[HSE06] amorphous multicomponent oxide with In, Ga and Zn cations in a mole ratio of 1:3:6, O vacancy holding one H (charge 0; as H on metal; the missing O was bonded to 1 In, 1 Ga and 2 Zn; nearest metals Ga at 1.9 Å, Zn at 2.0 Å, Zn at 2.3 Å, In at 2.8 Å and Ga at 3.6 Å) (remark: not checked against measurements; a learned potential made the glass; it may ionize in a larger cell): energy relative to the mean of the two neighbouring charge states (positive if this form is never stable) = 0.63 eV
[HSE06] amorphous InGaZnO₄ with a low mass density of 4.75 g cm⁻³, interstitial H (charge 0; as H on metal; nearest metals Zn at 1.6 Å, Ga at 3.5 Å, Ga at 4.1 Å, Ga at 4.2 Å and In at 4.4 Å) (remark: not checked against measurements; a learned potential made the glass): energy relative to the mean of the two neighbouring charge states (positive if this form is never stable, counting only the hydride at -1) = 1.96 eV
[HSE06] amorphous multicomponent oxide with In, Ga and Zn cations in a mole ratio of 5:1:6, O vacancy holding one H (charge 0; as H on metal; the missing O was bonded to 1 In, 1 Ga and 1 Zn; nearest metals Ga at 2.0 Å, In at 2.1 Å, Zn at 2.5 Å, Zn at 3.3 Å and Zn at 3.7 Å) (remark: not checked against measurements; a learned potential made the glass; a separate and much higher structure than the next lower charge's; it may ionize in a larger cell): energy relative to the mean of the two neighbouring charge states (positive if this form is never stable) = 2.46 eV
[HSE06] In-Ga-O in the amorphous phase (In:Ga at. ratio 1:2), interstitial H (charge 0; as H on metal; nearest metals Ga at 2.0 Å, Ga at 2.7 Å, Ga at 2.8 Å, Ga at 3.0 Å and Ga at 3.1 Å) (remark: not checked against measurements; a learned potential made the glass): energy relative to the mean of the two neighbouring charge states (positive if this form is never stable, counting only the hydride at -1) = 2.00 eV
[HSE06] amorphous multicomponent oxide with In, Ga and Zn cations in a mole ratio of 1:1:2, O vacancy with one H 4.7 Å away (charge 0; as H on metal; the missing O was bonded to 1 In and 2 Zn; the metals nearest to the vacant site are In at 1.6 Å, Zn at 2.2 Å, Zn at 2.4 Å, Zn at 3.1 Å and Ga at 3.4 Å) (remark: not checked against measurements; a learned potential made the glass; it may ionize in a larger cell): energy relative to the mean of the two neighbouring charge states (positive if this form is never stable) = 0.75 eV
[HSE06] Ga-Zn-O in the amorphous phase (Ga:Zn at. ratio 2:1), O vacancy holding one H (charge 0; as H on metal; the missing O was bonded to 3 Ga; nearest metals Ga at 1.7 Å, Ga at 2.0 Å, Ga at 2.0 Å, Zn at 3.5 Å and Ga at 3.5 Å) (remark: not checked against measurements; a learned potential made the glass): energy relative to the mean of the two neighbouring charge states (positive if this form is never stable) = 0.86 eV
[HSE06] amorphous multicomponent oxide with In, Ga and Zn cations in a mole ratio of 10:1:1, O vacancy holding one H (charge 0; as H on metal; the missing O was bonded to 4 In; nearest metals In at 1.9 Å, In at 2.0 Å, In at 2.5 Å, In at 2.9 Å and In at 4.1 Å) (remark: not checked against measurements; a learned potential made the glass; a separate and much higher structure than the next lower charge's; it may ionize in a larger cell): energy relative to the mean of the two neighbouring charge states (positive if this form is never stable) = 2.04 eV